First-principles data

formula; space group; case; theory; remark; result
Li atom inserted into amorphous Al3O3N; -; charge +1, mean over cells; r2SCAN; a learned potential made the glass; "Li Bader charge, transition-state configuration of migration 0.87 e; total magnetic moment at the transition state of migration 0 Bohr magnetons; nearest-neighbor distance of Li at the transition state of migration 1.79 Å; host strain energy at the saddle point of the hop 1.64 eV"
one Li atom on free-standing graphene with a six-atom hole (one ring) whose 6 rim atoms each carry one F; -; where it lands; r2SCAN+rVV10; -; "Bader charge on the Li atom 0.92 e; Hirshfeld magnetic moment of Li 0.00 Bohr magnetons; total magnetisation 0 Bohr magnetons; shortest Li–F distance d_min 1.92 Å"
tetragonal intermetallic CuAl2; I4/mcm, #140; Li diffusing by the vacancy mechanism, on Al's site, paired with a vacancy of Al; r2SCAN; -; "Bader charge of Li in the lowest-energy configuration 0.87 e; Li magnetic moment in the lowest-energy configuration 0.0 Bohr magnetons; defect relaxation volume in the ground state -4.3 Å3; minimum Li-Cu distance in the ground state 2.79 Å; minimum Li-Al distance in the ground state 2.89 Å"
added lithium atom in amorphous silicon oxycarbide with 9% C and no H; -; charge +1, mean over cells; r2SCAN; the glass is a bond-switching model; "Bader charge of Li at the start of migration 0.92 e; N↑ − N↓ in the initial state of migration 0 Bohr magnetons; shortest interatomic distance to Li in the initial state of migration 1.93 Å; initial-state strain energy of the glass matrix for migration 0.55 eV"
cubic zinc telluride (ZnTe); F-43m, #216; Li on Zn's site at the intrinsic stacking fault on (111), charge -1; r2SCAN; -; "QTAIM charge of Li in the site adjacent to the fault plane 0.87 e; d_min(Li–X) at the site nearest the fault plane, X = any neighboring atom 2.685 Å; lithium Bader net charge away from the fault (bulk-like site) 0.86 e; nearest-neighbor distance of Li far from the fault 2.675 Å"
cubic intermetallic RuAl; Pm-3m, #221; Li atom occupying a Ru lattice site; r2SCAN; -; "Bader charge on Li 0.83 e; μ(Li) 0.0 Bohr magnetons; Ω_rel 1.5 Å3; closest Li-Al contact 2.66 Å; closest Li-Ru contact 2.94 Å"
Li-atom interstitial in amorphous SiCN:H film material with hydrogen concentration of 39 at.%; -; charge 0, mean over cells; r2SCAN; "the glass is a bond-switching model; charge or spin leaves the guest in some cells"; "Li Bader charge, transition-state configuration of migration 0.79 e; total magnetic moment at the transition state of migration 1 Bohr magnetons; nearest-neighbor distance of Li at the transition state of migration 1.79 Å; host strain energy at the saddle point of the hop 2.46 eV"
Li atom inserted into amorphous Al2SiO5; -; charge +1, mean over cells; r2SCAN; a learned potential made the glass; "Bader charge of Li at the start of migration 0.92 e; N↑ − N↓ in the initial state of migration 0 Bohr magnetons; shortest interatomic distance to Li in the initial state of migration 1.95 Å; initial-state strain energy of the glass matrix for migration 0.55 eV"